Simulation summary

Crystal	Space group	System	Method	Remark	Result	experiment
Pt2Pd4Ge3	Amm2, No. 38	-	r2SCAN+SOC	-	E_form -0.49 eV per atom	-
Al3Ni2Mn(110) slab	P4/mmm, No. 123	7.9 Å thick film	GGA-PBEsol	-	electron work function 4.75 eV	-
YSeO3F(001) slab	P21/c, No. 14	3.5 Å thick film	r²SCAN	-	CBM depth below vacuum 2.54 eV	-
MnCu2Ga	Fm-3m	(110) surface, 4.1 Å film	HSE	doubtful: it includes the strain energy of another functional's geometry	specific surface energy 1.10 J/m2	-
RuCo3Ni3Zn	Fmm2	-	r²SCAN	-	N(E) within ~0.4 eV of EF 0.885 states/eV per atom; spin polarization near the Fermi level -27.39 %; maximum local spin moment 1.904 μ_B	-
ZnN6	P1, No. 1	neutral interstitial Ag atom, 28 atoms per supercell	LDA	-	calculated largest energy gap near the Fermi level 1.520 eV; calculated gap between the highest occupied and lowest unoccupied levels 0.152 eV	-
Al6Cu5Ni	Cmmm, No. 65	neutral Al vacancy (next to 6 Al, 6 Cu and 2 Ni), 36-atom supercell, elemental reference states	AM05	doubtful: it includes the strain energy of another functional's geometry	formation energy E_f 1.18 eV	-
Ca3Ag2Zn	P4/mmm	Sc substituting for Ca (next to 4 Ag and 4 Zn), 1 in 12	r²SCAN	-	N(E) within ~0.4 eV of EF 0.645 states/eV per atom	-
La5In2As	I4/mcm	-	HSE	-	N(E) within ~0.4 eV of EF 0.741 states/eV per atom	-
Cu5Pd(100) slab	Cmmm, No. 65	3.7 Å thick film	optB88-vdW	doubtful: it includes the strain energy of another functional's geometry	specific surface energy 1.88 J/m2	-
CdGeBr4	C2/m, No. 12	atomically thin sheet, 1-layer slab	rev-vdW-DF2	-	cleavage energy 0.20 J/m2	-
ZnCuAs	F-43m, No. 216	-	r²SCAN	-	unit cell dimension a 5.760 Å; ρ_calc 7.086 g cm⁻³; average nearest-neighbor distance 2.494 Å; minimum nearest-neighbour distance 2.494 Å	a = 5.87 Å (C1)
CdPb3SeTe3(010) slab	Cm, No. 8	8.8 Å thick film	HSE	-	average nearest-neighbor distance 2.869 Å; slab thickness between the outermost nuclei 7.573 Å; minimum nearest-neighbour distance 2.683 Å	-
NiBa4SbO8	P2/m, No. 10	Lu substitutional on Ba (site 2 of 2), substituted fraction x = 1/8	GGA-PBEsol	doubtful: it relaxed to a cell whose proportions differ from the given one's by over 8%	calculated largest energy gap near the Fermi level 0.488 eV; calculated gap between the highest occupied and lowest unoccupied levels 0.000 eV	-
Sn3InRh4La2	P-4m2, No. 115	neutral In interstitial, 30 atoms per supercell	GGA-PBEsol	-	maximum host-atom displacement 2.413 Å	-
Cu3Au-type InPt3	-	W substitutional on In, substituted fraction x = 1/8	r2SCAN+SOC	-	N(E) within ~0.4 eV of EF 0.531 states/eV per atom	-